interstitial hydrogen in amorphous gallium zinc oxide (Ga:Zn = 5:1), sample #3 (174 atoms), Fermi level at the CBM, relative to ½H2 by HSE06 (relaxed in HSE06) (remark: a learned potential made the glass; not checked against measurements) → minimum formation energy across sites in the -1 charge state (O–H configuration with two electrons trapped nearby) 0.15 eV
interstitial H in amorphous In-Al-Zn oxide (In:Al:Zn = 3:1:2), 154-atom sample no. 6, Fermi level at the conduction band minimum, against ½H2 by HSE06 (remark: a learned potential made the glass; not checked against measurements) → site-minimum formation energy, charge +1 -0.95 eV, energy of formation at the most favourable site (charge -1, only the hydride included at -1) 0.71 eV
H at an interstitial site in amorphous In-Ga-Zn oxide (In:Ga:Zn = 5:1:6 at. ratio), sample #6 (162 atoms), Fermi level at the CBM, relative to ½H2 by HSE06 (remark: a learned potential made the glass; not checked against measurements) → site-minimum formation energy, charge +1 -1.05 eV
interstitial hydrogen in amorphous indium tungsten oxide (In:W = 14:1), sample #5 (156 atoms), Fermi level at the CBM, relative to ½H2 by HSE06 (remark: a learned potential made the glass; not checked against measurements) → site-minimum formation energy, charge +1 -1.55 eV, energy of formation at the most favourable site (charge -1, only the hydride included at -1) 1.00 eV, minimum formation energy across sites in the -1 charge state (O–H configuration with two electrons trapped nearby) 0.15 eV
H at an interstitial site in amorphous In-Ga-Mg oxide (In:Ga:Mg = 1:1:1 at. ratio), averaged over samples, EF at the CBM, relative to ½H2 by HISS (remark: a learned potential made the glass; not checked against measurements) → site-minimum formation energy, charge +1 -0.50 eV, energy of formation at the most favourable site (charge -1, only the hydride included at -1) 0.05 eV
oxygen vacancy in amorphous indium–gallium–zinc oxide (In:Ga:Zn atomic ratio 2:1:2), sample #1 (161 atoms), Fermi level at the CBM, relative to ½O2 by HISS (remark: a learned potential made the glass; not checked against measurements) → site-minimum formation energy, charge +2 2.16 eV
H at an interstitial site in amorphous In-Ga-Zn oxide (In:Ga:Zn = 4:1:1 at. ratio), sample #3 (174 atoms), Fermi level at the CBM, relative to ½H2 by DD-PBE0 (remark: a learned potential made the glass; not checked against measurements) → site-minimum formation energy, charge +1 -0.98 eV
interstitial H in amorphous In2O3 (in cells of 150 atoms), sample #2 (150 atoms), Fermi level at the CBM, relative to ½H2 by HISS (remark: a learned potential made the glass; not checked against measurements) → site-minimum formation energy, charge +1 -1.49 eV, energy of formation at the most favourable site (charge -1, only the hydride included at -1) 0.78 eV, minimum formation energy across sites in the -1 charge state (O–H configuration with two electrons trapped nearby) 0.61 eV